DFT results

formula & space group & method & E$_{form}$ [eV atom⁻¹] \\
\hline
trigonal As$_6$Ca$_{20}$HgPbSe$_{18}$Sn$_6$ & P$\bar{3}$1m & r2SCAN+rVV10 & -1.71 \\